Calculated properties

Formula	Space group	Functional	Optical dielectric constant (real part, 633 nm)	Imaginary permittivity ε″ at 633 nm
monoclinic IrPt₄Rh₃	C2/m, No. 12	DFT-r2SCAN	-34	26
hexagonal Pt₃Sc₅	P6₃/mcm, No. 193	DFT-r2SCAN	-6.9	20
TaNiRuZn	I-4m2	DFT-r2SCAN	12	27
orthorhombic CaPt₂Y	Amm2, No. 38	DFT-r2SCAN	7.6	19